Computed values

Compound & Case & Method & Remark & Energy change on ligand uptake [eV] \\
\hline
HfF4(100) carrying one additional HfF4 formula unit & reaction Hf(acac)2* + F* + Hacac(g) → Hf(acac)3* + HF(g) at the added Hf atom (originally bonded to 6 F), surface unit cell of 1.52 nm² & HSE06-D3(BJ)//r²SCAN+rVV10 & not checked against measurements; a state may be metastable; crowded by its periodic images & -0.30 \\